Relaxed structures from a DFT study of these cases:
- a Si vacancy with added H near the interface of amorphous SiO2 on amorphous InGaZnO4
- a Si vacancy near the interface of amorphous SiO2 on amorphous InGaZnO4

They can include metastable forms and reference structures, such as a clean host or a free molecule. Learned potentials proposed many of the starting structures, and made any amorphous part.

A periodic cell (Ga20HIn20O150Si34Zn20, charge +3), relaxed in r2SCAN:
245
Lattice="11 0 0 0 11 0 0 0 26.3236" pbc="T T T"
Si 9.309 10.112 0.083
O 4.737 10.289 0.102
O 7.62 9.992 0.164
O 6.727 1.912 0.433
O 9.748 0.572 0.509
Zn 0.459 5.808 0.548
O 1.556 7.491 0.512
Zn 8.829 2.175 0.622
O 4.65 3.77 0.581
Ga 6.276 0.173 0.73
O 2.171 2.532 0.735
O 2.073 10.425 0.835
In 5.404 5.819 0.892
O 9.547 6.032 0.981
O 6.622 7.504 1.146
O 10.003 9.053 1.135
In 8.615 7.592 1.859
Ga 0.926 8.77 1.856
Zn 3.026 3.901 1.965
In 1.902 1.04 2.192
O 9.049 3.279 2.183
O 1.081 4.775 2.179
O 6.055 10.825 2.507
O 4.31 5.454 2.671
Zn 4.628 9.413 2.671
Ga 10.705 3.67 2.844
O 2.734 8.488 2.824
O 10.973 7.544 3.078
O 5.986 2.896 3.17
O 0.716 10.262 3.182
O 0.449 2.062 3.313
O 3.514 10.965 3.347
O 3.141 2.557 3.449
Zn 7.843 2.591 3.48
O 8.149 8.585 3.636
Zn 3.687 7.025 3.73
Ga 5.564 4.574 3.778
Zn 0.832 5.972 3.829
Zn 7.456 10.349 3.813
O 7.025 5.693 3.914
In 5.035 1.253 4.02
Ga 2.265 9.85 4.13
O 8.538 0.927 4.196
O 5.139 8.281 4.287
O 10.362 4.617 4.464
In 10.631 0.65 4.619
Zn 6.856 7.473 4.848
In 9.957 8.261 4.755
O 2.407 6.207 4.949
Ga 2.531 2.223 5.169
O 6.258 10.946 5.287
O 1.683 0.589 5.444
O 4.786 4.622 5.443
In 8.405 4.994 5.378
O 7.322 3.204 5.556
O 2.615 9.084 5.723
O 10.04 10.017 5.774
O 4.207 1.844 5.943
O 8.611 7.007 5.854
Zn 5.093 9.391 5.962
O 0.193 7.195 6.128
O 1.831 3.609 6.199
Zn 10.874 3.749 6.232
In 7.922 1.252 6.318
O 10.121 1.934 6.271
Ga 3.151 4.984 6.262
Ga 1.946 7.546 6.457
Ga 5.646 3.561 6.752
O 6.224 8.019 6.969
O 9.495 4.83 7.294
In 2.073 10.558 7.282
O 3.131 6.472 7.41
Ga 9.964 6.728 7.465
O 6.179 1.911 7.578
O 4.267 10.19 7.554
Ga 4.577 1.012 7.726
O 6.593 4.934 7.695
Zn 9.889 9.983 7.693
O 3.968 3.989 7.805
O 7.887 10.716 7.9
Zn 5.373 6.532 8.063
Ga 7.443 8.853 8.072
O 1.629 8.703 8.227
Zn 10.5 1.787 8.251
O 9.19 8.236 8.283
O 0.315 0.048 8.42
O 2.811 1.317 8.392
O 8.627 2.242 8.383
Ga 2.507 3.141 8.527
Ga 7.971 4.008 8.606
O 0.344 6.256 8.742
O 0.667 3.321 8.822
Ga 7.104 1.175 9.255
In 2.262 7.022 9.372
O 4.425 7.556 9.477
O 5.191 0.645 9.644
Ga 10.748 4.766 9.587
In 4.767 9.577 9.728
O 6.825 8.907 9.817
O 6.863 3.056 9.919
O 8.906 4.994 9.902
Zn 0.842 9.624 9.891
O 3.301 3.151 10.328
Zn 5.165 3.819 10.406
O 6.068 5.663 10.717
O 2.84 10.125 10.69
In 3.06 1.145 10.84
O 3.14 5.826 10.82
O 10.255 10.266 10.786
O 7.717 0.5 10.926
O 1.288 8.083 11.091
In 8.343 9.443 11.142
O 0.418 4.975 11.313
Ga 7.846 5.758 11.253
Ga 4.679 6.729 11.287
O 9.708 2.465 11.354
Zn 2.261 4.287 11.523
Ga 10.511 0.849 11.742
In 7.71 2.459 11.843
O 8.72 7.312 11.766
O 1.21 1.586 11.864
O 4.697 8.539 11.988
O 5.604 2.713 12.195
In 0.237 6.859 12.39
Zn 10.374 3.853 12.53
In 2.598 8.976 12.641
O 7.746 4.529 12.656
O 3.552 1.235 12.966
O 4.577 5.791 13.187
O 9.789 10.975 13.306
O 5.925 0.316 13.374
Si 5.043 1.701 13.387
O 2.174 6.922 13.445
O 7.389 9.226 13.353
Ga 5.555 9.48 13.357
O 2.412 4.21 13.453
O 10.211 5.525 13.64
O 10.428 8.391 13.623
Zn 8.579 7.742 13.719
O 1.317 10.252 13.69
In 6.009 4.341 13.828
In 1.804 2.061 13.904
Si 3.081 5.643 13.926
O 8.146 2.029 14.034
Zn 7.843 0.102 14.06
O 10.76 2.713 14.061
Si 10.793 9.903 14.071
O 4.064 9.276 14.448
O 5.188 2.646 14.667
Si 9.403 2.552 14.943
Si 9.807 5.4 15.191
O 8.787 6.711 15.379
O 8.991 4.04 15.483
O 3.351 5.634 15.521
O 6.059 6.682 15.62
O 10.333 10.045 15.635
O 6.404 5.395 15.688
O 2.119 2.076 15.872
Si 4.034 9.757 16.027
O 0.077 5.535 16.139
O 9.737 1.579 16.184
H 8.28 6.878 16.192
O 5.4 10.62 16.16
O 7.89 10.823 16.334
O 2.727 10.58 16.428
Si 9.514 0.037 16.611
O 6.534 7.298 16.844
O 4.457 3.77 17.024
Si 3.528 5.071 17.03
O 4.18 8.502 17.021
Si 2.429 1.068 17.064
Si 6.504 0.217 17.174
O 6.295 1.804 17.34
O 2.071 4.814 17.682
Si 0.569 5.417 17.671
Si 5.139 7.509 17.833
O 3.751 1.456 17.942
Si 4.954 2.537 17.929
O 4.362 6.127 17.952
O 1.195 0.988 18.1
O 9.888 10.763 18.137
O 0.577 6.933 18.244
O 10.534 4.505 18.508
O 6.489 10.53 18.63
Si 10.9 0.713 19.009
O 5.843 8.079 19.162
O 10.028 2.042 19.303
O 5.34 3.068 19.407
O 2.616 8.038 19.555
Si 1.155 7.339 19.692
Si 10.307 3.545 19.797
Si 5.893 9.601 19.817
O 4.345 9.904 20.179
O 0.327 0.007 20.379
O 3.115 3.992 20.42
O 0.177 8.382 20.441
O 1.318 5.99 20.551
O 0.646 3.477 20.686
Si 4.695 3.833 20.668
O 9.094 4.107 20.73
O 5.269 5.343 20.841
Si 3.345 8.794 20.801
Si 1.766 4.542 21.091
O 6.71 9.762 21.185
Si 0.628 9.707 21.276
O 2.204 9.56 21.645
O 4.109 7.663 21.683
O 4.949 3.003 22.026
Si 5.038 6.391 22.053
Si 8.813 3.956 22.317
O 6.51 6.931 22.405
O 7.522 3.038 22.576
O 1.923 4.695 22.685
O 10.841 9.819 22.659
Si 6.751 10.354 22.724
O 6.063 0.815 22.82
O 8.924 8.035 22.857
Si 6.09 2.409 22.998
O 10.153 3.395 23.022
O 8.335 10.602 23.011
O 8.556 5.4 23.086
Si 7.867 6.888 23.236
O 4.373 5.573 23.313
Si 9.448 9.497 23.368
O 6.101 9.355 23.794
Si 2.926 5.059 23.883
O 5.743 2.83 24.532
Si 10.583 3.418 24.585
O 2.353 6.345 24.71
O 0.754 2.339 24.835
O 2.982 3.704 24.793
O 7.578 6.951 24.844
O 9.711 9.524 24.958
O 2.821 9.096 25.08
O 3 0.923 25.164
O 10.906 4.92 25.168
Si 2.264 2.378 25.437
O 9.154 3.157 25.356
In 8.707 5.269 25.602
In 6.172 8.472 25.611
Si 2.749 7.575 25.689
Si 3.139 10.471 25.916
Si 5.943 3.213 26.087
O 4.307 7.287 26.157
O 6.875 4.556 26.28

A periodic cell (Ga20HIn20O150Si34Zn20, net moment 1 μB), relaxed in r2SCAN:
245
Lattice="11 0 0 0 11 0 0 0 26.3236" pbc="T T T"
O 7.677 9.954 0.106
Si 9.37 10.049 0.055
O 9.824 0.522 0.374
O 6.798 1.876 0.421
O 1.57 7.482 0.503
Zn 8.909 2.11 0.648
O 4.685 3.696 0.566
Zn 0.487 5.774 0.613
Ga 6.347 0.137 0.728
O 2.19 2.523 0.738
O 2.2 10.468 0.81
In 5.428 5.765 0.921
O 9.583 6.011 1
O 6.677 7.437 1.143
O 10.03 8.998 1.124
In 8.662 7.55 1.934
Ga 0.921 8.689 1.93
Zn 2.998 3.893 2.019
In 1.922 1.01 2.211
O 9.052 3.243 2.185
O 1.078 4.743 2.224
O 6.082 10.766 2.477
O 4.305 5.395 2.666
Zn 4.648 9.373 2.731
O 2.698 8.448 2.837
Ga 10.695 3.623 2.882
O 10.934 7.468 3.091
O 0.743 10.244 3.128
O 6.013 2.857 3.165
O 0.44 2.008 3.302
O 3.537 10.926 3.336
O 3.144 2.535 3.461
Zn 7.868 2.496 3.492
Zn 3.675 6.986 3.735
O 8.172 8.557 3.689
Ga 5.571 4.526 3.793
O 7.03 5.649 3.917
Zn 7.418 10.301 3.877
In 5.041 1.228 4.02
Zn 0.786 5.918 3.957
Ga 2.257 9.848 4.148
O 8.563 0.839 4.247
O 5.137 8.215 4.261
O 10.366 4.527 4.522
In 10.646 0.629 4.673
In 9.967 8.207 4.811
Zn 6.845 7.424 4.884
O 2.428 6.159 4.954
Ga 2.566 2.232 5.199
O 6.165 10.908 5.279
O 1.755 0.582 5.399
In 8.4 4.939 5.39
O 4.773 4.595 5.452
O 7.283 3.153 5.598
O 2.685 9.043 5.709
O 10.571 9.868 5.798
O 4.267 1.915 5.946
O 8.619 6.958 5.877
Zn 5.027 9.359 5.964
O 0.225 7.015 6.098
O 10.102 1.87 6.331
O 1.859 3.589 6.279
Ga 3.163 4.987 6.288
In 7.913 1.232 6.384
Zn 10.863 3.664 6.36
Ga 1.938 7.548 6.5
Ga 5.633 3.504 6.744
O 6.202 7.98 6.913
O 9.432 4.775 7.323
In 1.997 10.516 7.258
O 3.18 6.46 7.419
Ga 9.986 6.646 7.479
O 8.114 10.508 7.544
O 4.242 10.174 7.594
Ga 4.509 0.994 7.706
O 6.142 1.839 7.652
O 6.531 4.929 7.687
Zn 9.992 9.851 7.667
O 3.987 3.952 7.917
Ga 7.484 8.806 7.958
Zn 5.312 6.614 8.056
O 2.745 1.298 8.25
O 1.583 8.624 8.152
O 9.204 8.124 8.307
Zn 10.367 1.68 8.353
O 0.315 0.004 8.468
O 8.497 2.229 8.497
Ga 2.402 3.077 8.493
Ga 7.932 4.054 8.618
O 0.372 6.154 8.727
O 0.555 3.269 8.774
Ga 6.866 1.44 9.448
In 2.234 7.004 9.395
O 4.34 7.656 9.482
Ga 10.727 4.707 9.637
O 5.048 0.728 9.732
O 6.821 9.064 9.676
In 4.742 9.639 9.751
O 6.651 3.285 9.947
Zn 4.899 4.206 9.872
O 8.892 4.973 9.949
Zn 0.891 9.706 9.969
O 3.171 3.107 10.277
O 3.365 5.66 10.611
O 6.146 5.947 10.589
O 2.794 10.179 10.738
O 10.249 10.34 10.829
O 7.652 0.68 10.976
In 3.145 1.182 10.971
In 8.335 9.541 11.014
O 1.312 8.057 11.084
Ga 7.858 5.904 11.24
O 0.48 5.033 11.297
Ga 4.696 6.815 11.281
O 9.734 2.585 11.393
Zn 2.303 4.316 11.507
Ga 10.503 0.935 11.738
O 8.862 7.372 11.71
In 7.712 2.724 11.813
O 1.216 1.625 11.912
O 4.657 8.584 12.011
O 5.671 2.636 12.338
In 0.048 6.957 12.329
Zn 10.558 3.878 12.597
O 7.631 4.716 12.672
In 2.582 8.981 12.672
O 7.49 9.439 12.985
O 3.573 1.287 13.088
O 4.432 5.751 13.107
O 9.866 0.131 13.351
O 2.306 4.212 13.447
O 2.091 6.93 13.442
Si 5.086 1.699 13.549
Ga 5.635 9.293 13.495
Zn 7.844 0.257 13.597
O 10.232 5.517 13.621
O 10.367 8.486 13.637
O 5.847 0.255 13.713
O 1.329 10.28 13.74
In 5.914 4.419 13.788
Zn 8.448 7.824 13.772
In 1.777 2.049 13.932
Si 2.972 5.646 13.905
O 8.132 2.128 13.976
O 6.406 7.604 14.124
Si 10.783 9.974 14.082
O 10.765 2.732 14.162
O 3.982 9.304 14.486
O 5.163 2.758 14.777
Si 9.348 2.614 14.947
Si 9.677 5.514 15.148
O 5.87 6.662 15.08
O 8.705 6.751 15.382
O 8.92 4.097 15.467
O 3.291 5.591 15.512
O 10.354 10.135 15.66
O 2.156 2.2 15.898
Si 3.912 9.753 16.037
O 0.001 5.538 16.102
O 9.582 1.632 16.22
H 7.411 6.818 16.152
O 6.413 6.96 16.358
O 5.321 10.444 16.404
O 2.683 10.694 16.454
O 7.863 10.727 16.464
Si 9.455 0.069 16.606
Si 3.442 5.009 17.003
O 3.784 8.459 17.011
Si 2.435 1.184 17.076
O 4.575 3.884 17.096
Si 6.494 0.148 17.23
O 6.284 1.75 17.327
O 1.985 4.57 17.581
Si 0.561 5.347 17.567
Si 5.008 2.568 17.919
O 3.748 1.561 17.974
O 1.219 1.113 18.142
O 3.982 6.128 18.084
O 0.88 6.864 18.134
O 9.914 10.829 18.136
Si 4.2 7.673 18.311
O 10.494 4.625 18.552
O 6.516 10.583 18.759
Si 10.91 0.774 18.991
O 5.511 8.165 19.126
O 10.056 2.1 19.348
O 5.433 3.06 19.413
O 2.907 8.068 19.496
Si 1.353 7.289 19.585
Si 10.293 3.62 19.805
Si 5.884 9.617 19.857
O 0.38 8.373 20.244
O 0.35 0.01 20.349
O 3.141 3.808 20.435
O 4.389 10.038 20.39
O 1.648 6.042 20.522
O 0.636 3.616 20.685
Si 4.735 3.775 20.669
O 9.079 4.117 20.766
O 5.16 5.341 20.839
Si 3.463 8.86 20.956
Si 1.867 4.531 21.085
O 6.76 9.608 21.196
Si 0.637 9.683 21.19
O 2.193 9.512 21.64
O 4.144 7.663 21.771
O 5.046 2.975 22.027
Si 5.061 6.345 22.102
Si 8.85 3.896 22.357
O 6.555 6.837 22.371
O 10.82 9.681 22.545
O 7.599 2.919 22.597
O 1.998 4.718 22.668
Si 6.785 10.256 22.725
O 6.1 0.726 22.764
O 8.944 7.939 22.826
Si 6.15 2.32 23.007
O 10.215 3.368 23.029
O 8.366 10.513 23.006
O 8.557 5.322 23.122
Si 7.884 6.812 23.261
O 4.424 5.545 23.365
Si 9.468 9.392 23.355
O 6.127 9.252 23.773
Si 2.949 5.071 23.918
O 5.778 2.723 24.527
Si 10.628 3.403 24.611
O 2.381 6.391 24.669
O 0.806 2.319 24.815
O 2.998 3.718 24.805
O 7.599 6.913 24.849
O 9.782 9.421 24.924
O 3.068 0.944 25.116
O 2.871 9.1 25.067
O 10.971 4.897 25.18
O 9.199 3.129 25.36
Si 2.303 2.371 25.453
In 8.741 5.223 25.669
Si 2.773 7.588 25.706
In 6.198 8.441 25.655
Si 3.223 10.491 25.889
Si 5.98 3.155 26.086
O 6.876 4.525 26.212
O 4.322 7.26 26.173
O 4.84 10.296 26.299

A periodic cell (Ga20HIn20O150Si34Zn20, net moment 1 μB), relaxed in r2SCAN:
245
Lattice="11 0 0 0 11 0 0 0 26.3236" pbc="T T T"
O 4.806 10.306 0.01
Si 9.341 10.095 0.094
O 7.649 9.972 0.169
O 6.754 1.898 0.416
O 9.781 0.559 0.468
O 1.574 7.485 0.516
Zn 8.868 2.164 0.639
O 4.677 3.747 0.565
Zn 0.463 5.789 0.611
Ga 6.312 0.161 0.74
O 2.199 2.524 0.739
O 2.168 10.454 0.822
In 5.42 5.798 0.913
O 9.553 6.034 0.986
O 6.64 7.484 1.144
O 10.026 9.027 1.139
In 8.633 7.587 1.877
Ga 0.947 8.707 1.915
Zn 3.014 3.89 2.004
In 1.932 1.012 2.211
O 9.052 3.253 2.211
O 1.075 4.739 2.215
O 6.077 10.764 2.498
O 4.33 5.402 2.678
O 2.759 8.449 2.842
Zn 4.659 9.36 2.753
Ga 10.705 3.615 2.885
O 10.989 7.472 3.084
O 0.763 10.231 3.14
O 6.013 2.829 3.174
O 0.451 2.001 3.31
O 3.544 10.926 3.353
O 3.147 2.535 3.46
Zn 7.874 2.492 3.503
O 8.177 8.538 3.665
Ga 5.575 4.5 3.796
Zn 3.694 6.98 3.771
O 7.037 5.612 3.931
Zn 0.812 5.906 3.944
Zn 7.441 10.285 3.868
In 5.066 1.194 4.04
O 8.571 0.828 4.242
Ga 2.274 9.836 4.16
O 5.169 8.201 4.316
O 10.388 4.513 4.529
In 10.656 0.617 4.667
In 9.975 8.182 4.778
Zn 6.869 7.389 4.896
O 2.447 6.12 4.951
Ga 2.582 2.2 5.195
O 6.209 10.871 5.299
O 1.753 0.556 5.408
In 8.419 4.913 5.401
O 4.79 4.559 5.461
O 7.307 3.128 5.588
O 2.65 9.008 5.717
O 8.617 6.941 5.846
O 10.491 9.861 5.778
O 4.276 1.863 5.937
Zn 5.096 9.299 6.026
O 0.213 7.007 6.077
O 10.113 1.849 6.331
O 1.894 3.553 6.295
Ga 3.193 4.977 6.309
In 7.933 1.208 6.38
Zn 10.891 3.64 6.37
Ga 1.914 7.518 6.524
Ga 5.661 3.494 6.76
O 6.253 7.945 7.038
O 9.469 4.762 7.306
In 2.019 10.478 7.269
O 3.068 6.403 7.452
Ga 10.003 6.628 7.473
O 6.163 1.819 7.633
O 4.266 10.133 7.594
O 8.123 10.535 7.618
Ga 4.534 0.957 7.703
O 6.613 4.892 7.682
Zn 10.008 9.842 7.666
O 4.027 3.899 7.912
Ga 7.527 8.831 8.031
O 2.76 1.253 8.219
O 1.582 8.61 8.172
O 9.237 8.113 8.287
Zn 10.377 1.648 8.367
Ga 2.41 3.033 8.437
Zn 5.668 6.588 8.406
O 8.515 2.2 8.498
O 0.33 10.981 8.478
Ga 7.957 4.002 8.65
O 0.566 3.247 8.725
O 0.387 6.155 8.72
Ga 6.888 1.395 9.435
In 2.287 6.961 9.402
O 4.352 7.639 9.545
Ga 10.762 4.691 9.598
O 5.056 0.7 9.697
O 6.855 9.033 9.753
In 4.775 9.614 9.774
O 6.65 3.244 9.947
Zn 4.868 4.069 9.892
O 8.936 4.953 9.922
Zn 0.852 9.624 9.963
O 3.133 3.027 10.238
O 6.242 6.046 10.447
O 3.463 5.557 10.573
O 2.837 10.11 10.752
O 10.234 10.289 10.845
O 7.626 0.609 10.958
In 3.087 1.123 10.965
O 1.33 8.01 11.056
Ga 7.903 5.843 11.24
In 8.308 9.528 11.177
O 0.512 4.972 11.261
Ga 4.75 6.731 11.335
O 9.7 2.496 11.373
Zn 2.327 4.266 11.481
O 8.871 7.338 11.742
Ga 10.498 0.875 11.789
O 1.204 1.59 11.917
In 7.688 2.606 11.869
O 4.726 8.485 12.132
O 5.644 2.595 12.332
In 0.113 6.892 12.324
Zn 10.53 3.814 12.534
O 7.636 4.626 12.6
In 2.603 8.968 12.686
O 3.552 1.187 13.057
O 4.569 5.731 13.066
O 7.447 9.24 13.229
O 2.183 6.892 13.328
O 9.767 10.997 13.342
O 2.422 4.188 13.4
Si 5.063 1.619 13.51
O 5.885 0.194 13.578
O 10.342 5.438 13.606
O 10.437 8.4 13.65
Ga 5.597 9.279 13.624
O 1.288 10.265 13.701
Si 3.09 5.635 13.834
Zn 8.538 7.757 13.812
Zn 7.826 0.152 13.948
In 1.836 2.075 13.959
O 8.143 2.081 14.042
In 5.998 4.298 13.952
O 10.779 2.62 14.059
Si 10.77 9.91 14.091
O 3.909 9.413 14.491
O 5.104 2.587 14.78
Si 9.42 2.567 14.947
Si 9.774 5.479 15.136
O 5.823 7.728 15.218
O 8.686 6.637 15.279
O 3.354 5.651 15.421
O 9.07 4.049 15.479
O 6.322 5.519 15.535
H 7.229 5.919 15.529
O 10.295 10.057 15.656
O 2.041 2.3 15.947
O 0.063 5.618 16.11
Si 3.875 9.9 16.054
O 9.705 1.588 16.205
O 5.276 10.698 16.261
O 2.596 10.795 16.395
O 7.833 10.852 16.371
O 6.346 8.011 16.48
Si 9.46 0.048 16.613
Si 3.587 5.202 16.949
Si 2.369 1.255 17.1
O 4.461 3.873 17.052
O 3.902 8.686 17.115
Si 6.456 0.283 17.182
O 6.277 1.878 17.328
Si 0.58 5.488 17.614
Si 5.107 7.739 17.622
O 2.133 5.016 17.654
O 4.479 6.287 17.764
Si 4.949 2.623 17.911
O 3.713 1.577 17.969
O 9.878 10.798 18.143
O 1.164 1.134 18.172
O 0.509 6.97 18.283
O 10.628 4.493 18.482
O 6.464 10.682 18.685
Si 10.859 0.759 19.022
O 5.842 8.191 19.004
O 9.972 2.071 19.359
O 5.362 3.115 19.405
O 2.59 8.023 19.591
Si 1.122 7.342 19.714
Si 10.338 3.579 19.781
Si 5.883 9.643 19.774
O 4.335 9.916 20.185
O 0.299 0.021 20.381
O 3.13 4.023 20.433
O 0.163 8.392 20.483
O 1.285 5.996 20.585
O 0.669 3.467 20.688
Si 4.713 3.866 20.661
O 9.15 4.183 20.732
O 5.274 5.379 20.837
Si 3.34 8.804 20.799
Si 1.769 4.552 21.096
O 6.697 9.743 21.162
Si 0.625 9.731 21.281
O 2.204 9.59 21.64
O 4.117 7.689 21.698
O 4.987 3.029 22.017
Si 5.045 6.415 22.056
Si 8.85 3.978 22.308
O 6.522 6.936 22.413
O 7.565 3.036 22.535
O 1.934 4.697 22.692
O 10.855 9.84 22.677
Si 6.761 10.344 22.695
O 6.091 0.819 22.786
O 8.943 8.031 22.848
Si 6.13 2.415 22.974
O 10.182 3.419 23.029
O 8.347 10.591 22.982
O 8.563 5.405 23.094
Si 7.88 6.894 23.244
O 4.382 5.584 23.309
Si 9.459 9.494 23.37
O 6.129 9.352 23.782
Si 2.936 5.073 23.887
O 5.796 2.831 24.51
Si 10.604 3.432 24.601
O 2.371 6.371 24.695
O 0.78 2.352 24.834
O 3 3.722 24.798
O 7.596 6.959 24.848
O 9.712 9.497 24.956
O 3.035 0.943 25.129
O 2.854 9.1 25.076
O 10.939 4.926 25.189
Si 2.289 2.387 25.444
O 9.173 3.159 25.354
In 8.729 5.267 25.618
In 6.187 8.479 25.621
Si 2.767 7.584 25.698
Si 3.194 10.49 25.892
Si 5.973 3.202 26.078
O 4.322 7.277 26.165
O 6.892 4.555 26.267

A periodic cell (Ga20HIn20O150Si34Zn20, net moment 1 μB), relaxed in r2SCAN:
245
Lattice="11 0 0 0 11 0 0 0 26.3236" pbc="T T T"
Si 9.306 10.092 0.113
O 4.742 10.307 0.065
O 7.613 9.978 0.169
O 6.714 1.904 0.408
O 9.747 0.563 0.455
O 1.535 7.488 0.517
Zn 8.83 2.165 0.623
O 4.634 3.761 0.578
Zn 0.438 5.793 0.594
Ga 6.276 0.168 0.731
O 2.155 2.517 0.731
O 2.091 10.442 0.811
In 5.394 5.811 0.929
O 9.531 6.036 0.992
O 6.626 7.488 1.158
O 9.986 9.047 1.182
In 8.619 7.58 1.906
Ga 0.918 8.726 1.906
Zn 2.997 3.888 1.983
In 1.901 1.012 2.201
O 9.04 3.245 2.2
O 1.061 4.742 2.196
O 6.066 10.787 2.493
O 4.308 5.411 2.685
Zn 4.631 9.377 2.702
O 2.718 8.46 2.828
Ga 10.691 3.619 2.869
O 10.962 7.479 3.083
O 0.739 10.247 3.144
O 6.009 2.848 3.166
O 0.449 2.02 3.323
O 3.52 10.933 3.32
O 3.145 2.539 3.441
Zn 7.865 2.488 3.497
Zn 3.671 7 3.748
O 8.163 8.545 3.688
Ga 5.563 4.515 3.788
O 7.024 5.634 3.921
Zn 0.807 5.915 3.913
Zn 7.41 10.288 3.87
In 5.044 1.207 4.006
O 8.565 0.822 4.241
Ga 2.259 9.845 4.151
O 5.145 8.222 4.256
O 10.371 4.532 4.506
In 10.653 0.61 4.658
In 9.972 8.185 4.788
O 2.431 6.139 4.935
Zn 6.84 7.404 4.888
Ga 2.573 2.212 5.175
O 6.166 10.886 5.279
O 1.767 0.56 5.391
In 8.408 4.934 5.382
O 4.78 4.582 5.454
O 7.302 3.139 5.578
O 2.664 9.012 5.706
O 10.578 9.845 5.775
O 4.277 1.897 5.917
O 8.619 6.952 5.863
Zn 5.038 9.314 5.968
O 0.214 7.01 6.091
O 10.131 1.854 6.312
O 1.883 3.566 6.261
Zn 10.89 3.647 6.324
Ga 3.168 4.979 6.281
In 7.942 1.226 6.364
Ga 1.917 7.525 6.516
Ga 5.64 3.491 6.736
O 6.225 7.928 6.924
O 9.47 4.76 7.28
In 2.001 10.486 7.253
O 3.058 6.392 7.439
Ga 10.01 6.623 7.481
O 8.158 10.485 7.483
O 6.149 1.809 7.614
O 6.612 4.902 7.64
Zn 10.03 9.823 7.646
O 4.258 10.135 7.577
Ga 4.518 0.954 7.663
O 4.027 3.905 7.916
Ga 7.515 8.806 7.899
O 2.757 1.263 8.187
O 1.601 8.612 8.179
Zn 5.628 6.573 8.305
O 9.222 8.108 8.293
Zn 10.387 1.653 8.351
O 8.514 2.196 8.438
Ga 2.43 3.03 8.469
O 0.321 10.978 8.471
Ga 7.982 4.004 8.575
O 0.59 3.24 8.735
O 0.39 6.155 8.739
Ga 6.845 1.43 9.398
In 2.304 6.952 9.399
O 4.379 7.611 9.464
Ga 10.805 4.676 9.615
O 6.846 9.046 9.614
O 5.04 0.701 9.698
In 4.758 9.599 9.75
O 6.669 3.273 9.898
Zn 4.887 4.097 9.884
O 8.974 4.881 9.894
Zn 0.937 9.635 9.97
O 3.153 3.035 10.266
O 6.279 6.046 10.435
O 3.501 5.576 10.602
O 2.819 10.131 10.734
O 7.682 0.635 10.838
In 8.388 9.55 10.907
O 10.334 10.26 10.888
In 3.191 1.126 11.013
O 1.364 7.969 11.084
Ga 7.957 5.834 11.161
O 0.545 4.956 11.289
Ga 4.808 6.765 11.304
O 9.813 2.415 11.387
Zn 2.382 4.291 11.527
O 8.954 7.297 11.645
In 7.786 2.611 11.775
Ga 10.618 0.808 11.877
O 1.315 1.511 12.004
O 4.704 8.568 11.96
O 5.765 2.594 12.289
In 0.108 6.879 12.349
Zn 10.596 3.759 12.537
O 7.779 4.615 12.538
In 2.65 8.9 12.693
O 7.551 9.464 12.839
O 3.676 1.265 13.104
O 4.653 5.746 13.078
O 2.233 6.846 13.376
O 9.898 10.958 13.439
Si 5.199 1.699 13.528
O 2.514 4.182 13.454
Ga 5.651 9.318 13.47
O 5.95 0.24 13.648
Zn 8.344 7.795 13.606
Zn 7.913 0.176 13.737
O 10.421 5.369 13.662
O 10.268 8.256 13.748
O 1.282 9.993 13.782
In 6.176 4.426 13.896
Si 3.189 5.629 13.879
In 1.95 2.095 13.998
O 8.264 2.062 13.976
O 10.894 2.584 14.072
O 6.496 7.806 14.106
Si 10.752 9.748 14.18
O 4.008 9.328 14.466
O 5.298 2.747 14.748
Si 9.533 2.422 14.938
O 8.389 6.265 14.984
Si 9.759 5.306 15.125
O 7.147 5.63 15.368
O 3.55 5.654 15.46
O 9.213 3.874 15.578
O 10.273 9.872 15.742
O 2.163 2.148 15.978
Si 4.001 9.758 16.05
O 9.798 1.416 16.161
O 10.804 5.862 16.2
O 5.338 10.647 16.267
H 6.69 6.8 16.386
O 2.706 10.623 16.469
O 7.861 10.776 16.523
Si 9.478 10.919 16.677
Si 3.532 5.153 17.009
Si 2.457 1.095 17.134
O 4.423 3.821 17.094
O 6.56 7.427 17.129
O 4.112 8.517 17.061
Si 6.464 0.213 17.258
O 6.288 1.821 17.392
O 1.984 4.96 17.472
Si 0.492 5.576 17.627
Si 5.148 7.556 17.866
O 3.764 1.49 18.03
Si 4.959 2.578 17.96
O 4.285 6.189 17.997
O 1.23 1.02 18.181
O 9.93 10.742 18.207
O 0.579 7.04 18.309
O 10.554 4.587 18.507
O 6.375 10.593 18.751
Si 10.909 0.739 19.038
O 10.044 2.089 19.283
O 5.573 8.153 19.332
O 5.367 3.129 19.435
O 2.581 8.169 19.656
Si 10.311 3.6 19.765
Si 1.149 7.42 19.756
Si 5.785 9.655 19.922
O 0.314 0.067 20.442
O 3.098 4.011 20.398
O 4.287 10.05 20.427
O 0.14 8.422 20.53
O 1.346 6.053 20.586
O 0.63 3.541 20.687
Si 4.68 3.882 20.671
O 9.087 4.129 20.71
O 5.208 5.404 20.872
Si 3.301 8.876 20.932
Si 1.766 4.587 21.087
Si 0.58 9.764 21.344
O 6.689 9.784 21.254
O 4.026 7.702 21.804
O 2.133 9.599 21.785
O 4.931 3.048 22.033
Si 4.992 6.439 22.094
Si 8.8 3.972 22.294
O 6.471 6.972 22.425
O 7.512 3.042 22.545
O 1.941 4.707 22.682
O 10.755 9.899 22.703
Si 6.692 10.371 22.784
O 6.02 0.845 22.859
O 8.884 8.055 22.861
Si 6.073 2.442 22.997
O 10.136 3.423 23.017
O 8.524 5.417 23.047
O 8.264 10.613 23.14
Si 7.838 6.896 23.236
O 4.375 5.584 23.358
Si 9.392 9.503 23.423
O 6.015 9.374 23.84
Si 2.92 5.066 23.901
O 5.749 2.889 24.525
Si 10.557 3.437 24.588
O 2.342 6.353 24.719
O 0.731 2.354 24.826
O 2.961 3.706 24.798
O 7.557 6.941 24.844
O 9.695 9.443 25.001
O 2.985 0.93 25.129
O 2.823 9.09 25.079
O 10.894 4.931 25.177
O 9.125 3.169 25.343
Si 2.24 2.376 25.436
In 8.693 5.272 25.63
In 6.159 8.467 25.642
Si 2.736 7.578 25.707
Si 3.143 10.481 25.898
Si 5.934 3.219 26.096
O 4.289 7.281 26.19
O 6.865 4.559 26.313
